When CaCu9Ge4 (I4/mcm) is calculated with DFT (r2SCAN), the Ca 3d partial density of states at the Fermi level per eV per Ca atom is 0.27, the Cu 3d partial density of states at the Fermi level per eV per Cu atom is 0.062, the Ge 4s partial density of states at the Fermi level per eV per Ge atom is 0.027 and the Ge 4p partial density of states at the Fermi level per eV per Ge atom is 0.24.
When BiCZr6 (R-3) is calculated with DFT (r2SCAN), the Zr 4d partial density of states at the Fermi level per eV per Zr atom is 0.49, the C 2p partial density of states at the Fermi level per eV per C atom is 0.076, the Bi 6s partial density of states at the Fermi level per eV per Bi atom is 0.006 and the Bi 6p partial density of states at the Fermi level per eV per Bi atom is 0.047.
When Y6Zn5Ga (Cmmm) is calculated with DFT (r2SCAN), the single-crystal elastic constant C11 is 128 GPa, the single-crystal elastic constant C12 is 24.6 GPa, the single-crystal elastic constant C13 is 49.1 GPa, the single-crystal elastic constant C22 is 126 GPa, the single-crystal elastic constant C23 is 47.7 GPa and the single-crystal elastic constant C33 is 104 GPa.
When Ca2RuSi2 (C2/m) is calculated with DFT (r2SCAN), the L* is 71, the CIE a* is 0.00, the CIELAB b* (+ yellow, − blue) is -2 and the CIELAB chroma C* is 2.
We ran DFT (r2SCAN) on Er2Rh3Si (R-3m) (remark: metallic, and in good metals electrons carry most of the heat) and found that its electronic part of the thermal conductivity at 300 K derived from the electrical resistivity via the W–F law is 29 W/mK, its K/G is 2.58, its vl is 4.69 km s⁻¹, its S-wave velocity VS is 2.37 km s⁻¹, its average sound speed v_avg is 2.66 km s⁻¹, its θ_Debye is 309 K and its κL,min is 0.80 W/mK.
We ran DFT (r2SCAN) on Ca6Cu3Ge5 (Cm) and found that its formation energy is -0.57 eV atom⁻¹.
We ran DFT (r2SCAN) on ordered Sr0.5Ca0.5TcO4 (I-4) and found that its in-plane (ab) electron effective mass is 2.2 mₑ and its conduction-band effective mass along c is 24 mₑ.
We ran DFT (r2SCAN) on RhPdGe2 (P21/m) and found that its 400–700 nm absorption cross section per volume of a sphere in water in the small-particle limit is 12 μm²/μm³ and its 700–1350 nm absorption cross section per volume of a sphere in water in the small-particle limit is 4.5 μm²/μm³.